First-principles data

[PBEsol] CsCl-type TiRu, +3% (110) biaxial strain, out-of-plane dimension fixed: minimum optical phonon frequency ω_min at the Γ point (imaginary modes negative) = 191.2 cm^-1, λe-ph = 0.146, 300 K electron mean free path = 30.06 nm